[optPBE-vdW] TaWMo₂Co₁₂ (P6̄m2): net spin moment = 0.21 μB per atom
[TM] Sr₂BiI (P4/mmm): formation energy per atom = -1.30 eV per atom
[DFT-r2SCAN] LaIn₂O₄ (Cmcm): mass density = 7.156 g cm⁻³, average nearest-neighbour interatomic distance = 2.263 Å, lattice parameter along the a axis = 3.403 Å, b-axis lattice constant = 10.85 Å, c = 10.88 Å, avg. NN distance at the In site (6 neighbors) = 2.303 Å
[DFT (LDA)] V₅Pd (P4/mmm): density of states within about 0.2 eV of the Fermi energy = 1.150 states/eV per atom
[MACE-MPA-0 (machine-learned potential)] YLuSc2O6 (P-3m1): K0 = 145 GPa
[DFT-r2SCAN] BaSCl (C2/m) (remark: doubtful: two programs disagree under PBEsol): direction-averaged hole mass mh (harmonic mean) = 3.597 m_e
[DFT-HSE06] Ni₅Cu₂ (Immm) (remark: doubtful: it includes the strain energy of another functional's geometry): formation energy per atom = 0.01 eV per atom
[GW (G0W0@HSE06)] MgZnS2 (P-4m2), +1.5% biaxial strain in the (001) plane, other dimensions held: theoretical direct band gap = 4.468 eV